Computed values

- orthorhombic Co3Si (space group #63): r2SCAN formation energy -0.2 eV per atom
- cubic Cs2SiBr6 (space group #225): r²SCAN+rVV10 formation energy -1.4 eV per atom
- triclinic K2FeCr2O8·2H2O (space group #2): r²SCAN+U formation energy -1.7 eV per atom
- monoclinic TcRb2CsBr8 (space group #10): r²SCAN+rVV10 formation energy -1.3 eV per atom
- monoclinic ZrGeF6 (space group #13): r²SCAN+rVV10 formation energy -3.4 eV per atom
- KPuO2 (space group R-3m): r²SCAN+U formation energy -2.8 eV per atom
- tetragonal RaLi4N2 (space group #141): r2SCAN formation energy -0.4 eV per atom
- NiPd4Au3 (space group I4/mmm): r2SCAN formation energy 0.0 eV per atom
- monoclinic AlAg2La8 (space group #12): r2SCAN formation energy -0.2 eV per atom
- ScHfPt4In2 (space group P-6m2): r2SCAN formation energy -1.0 eV per atom
- monoclinic PtY4AsSe2 (space group #10): r2SCAN formation energy -1.8 eV per atom
- hexagonal NbTe2 (space group #194): r²SCAN+rVV10 formation energy -0.5 eV per atom
- monoclinic Ce2SrRaO6 (space group #11): r2SCAN formation energy -3.4 eV per atom
- orthorhombic In2CuMg2 (space group #72): r2SCAN formation energy 0.0 eV per atom
- hexagonal AgK3Rb2P2 (space group #194): r²SCAN+rVV10 formation energy -0.4 eV per atom
- orthorhombic Rh3Sr3P2 (space group #62): r2SCAN formation energy -0.9 eV per atom
- monoclinic V2Na4O7 (space group #12): r2SCAN formation energy -2.4 eV per atom; vs experiment: V2Na4O7 (phase not stated): formation enthalpy -2934.7 kJ/mol (298 K)
- Ca2CdAsP (space group Cmc21): r²SCAN+rVV10 formation energy -1.1 eV per atom
- orthorhombic KClO3 (space group #62): r2SCAN formation energy -0.8 eV per atom; vs experiment: KClO3 (P21/m): formation enthalpy -391 kJ/mol (298 K)
- hexagonal GaAgSc (space group #187): r2SCAN formation energy -0.5 eV per atom
- orthorhombic SnCaS3 (space group #62): r2SCAN formation energy -1.2 eV per atom
- monoclinic Pt4Rh2W (space group #12): r2SCAN formation energy -0.2 eV per atom
- trigonal GaZnCuF6 (space group #163): r2SCAN formation energy -2.3 eV per atom
- monoclinic Gd5O10Se2Br3 (space group #12): r2SCAN formation energy -2.7 eV per atom